In3Ga3Se2STe3, sheet; r²SCAN (remark: doubtful: the cell and its end members may not have kept one structure); mixing enthalpy ΔH_mix with respect to InGaSeTe and InGaSTe in the same 2D structure: -1.856 meV atom⁻¹